DFT results

Task: estimate the r²SCAN + SOC result for ordered Cd0.5Zn0.5O (R3m, rhombohedral).
Answer: VB spin splitting 0.00 meV, valence-band spin-splitting coefficient α 0.25 eV Å, energy separation of the spin-split conduction bands 0.00 meV and conduction-band spin-splitting coefficient α 0.13 eV Å